Computed values

At the PBEsol level, YRh3P (I4mm) (remark: without LO-TO splitting) shows a highest phonon wavenumber at q = 0 (without LO–TO splitting) of 470 cm⁻¹.
According to PET-OMAD-S (machine-learned potential), HfPdCuIn (F-43m) (remark: without LO-TO splitting) has a highest phonon wavenumber at q = 0 (without LO–TO splitting) of 160 cm⁻¹.
At the PBEsol level, ordered GaP0.2As0.6Sb0.2 (R3m) (remark: without LO-TO splitting) shows a highest phonon wavenumber at q = 0 (without LO–TO splitting) of 345 cm⁻¹.
According to PET-OMat-S (machine-learned potential), ordered Cs0.8K0.2H (R-3m) (remark: without LO-TO splitting) has a highest phonon wavenumber at q = 0 (without LO–TO splitting) of 653 cm⁻¹.
According to PET-OMat-S+D3(BJ) (machine-learned potential), SrCa5Se6 (C2/m) (remark: without LO-TO splitting) has a highest phonon wavenumber at q = 0 (without LO–TO splitting) of 246 cm⁻¹.
At the PET-OMat-S+D3(BJ) (machine-learned potential) level, VP2S6 (R3) (remark: without LO-TO splitting) shows a highest phonon wavenumber at q = 0 (without LO–TO splitting) of 544 cm⁻¹.
According to PBEsol, LaAg2Zn (R-3m) (remark: without LO-TO splitting) has a highest phonon wavenumber at q = 0 (without LO–TO splitting) of 161 cm⁻¹.
At the PET-MAD-S 1.6 (machine-learned potential) level, HfIrIn (P-62m) (remark: without LO-TO splitting) shows a highest phonon wavenumber at q = 0 (without LO–TO splitting) of 214 cm⁻¹.
At the PET-MAD-S 1.6 (machine-learned potential) level, PtIn5 (I4/mcm) (remark: without LO-TO splitting) shows a highest phonon wavenumber at q = 0 (without LO–TO splitting) of 183 cm⁻¹.
At the PET-OMAD-S (machine-learned potential) level, Zr2InN (Cmcm) (remark: without LO-TO splitting) shows a highest phonon wavenumber at q = 0 (without LO–TO splitting) of 518 cm⁻¹.
At the PBEsol level, ordered Cd0.2Zn0.8S0.4Se0.6 (Imm2) (remark: without LO-TO splitting) shows a highest phonon wavenumber at q = 0 (without LO–TO splitting) of 308 cm⁻¹.
At the EAM (force field) level, Fe2PdNi (I4/mmm) (remark: without LO-TO splitting) shows a highest phonon wavenumber at q = 0 (without LO–TO splitting) of 257 cm⁻¹.